Compound  System  Functional  Result
gaseous CrO  name: chromium monoxide  ωB97M-V//ωB97X-D3(BJ)  contribution of chromium 4s atomic orbitals to the molecular orbital that loses an electron on vertical ionization 61 %; contribution of chromium 3d atomic orbitals to the molecular orbital that loses an electron on vertical ionization 20 %; contribution of oxygen 2p atomic orbitals to the molecular orbital that loses an electron on vertical ionization 10 %; proportion of the orbital losing an electron on vertical ionization that is not described by the free atoms' occupied shells 8 %; root-mean-square radius of the orbital emptied on vertical ionisation 1.7 Å
gaseous CrH  name: chromium monohydride  ωB97M-V//ωB97X-D3(BJ)  contribution of chromium 4s atomic orbitals to the molecular orbital that loses an electron on vertical ionization 55 %; contribution of chromium 3d atomic orbitals to the molecular orbital that loses an electron on vertical ionization 38 %; contribution of hydrogen 1s atomic orbitals to the molecular orbital that loses an electron on vertical ionization 4 %; root-mean-square radius of the orbital emptied on vertical ionisation 1.6 Å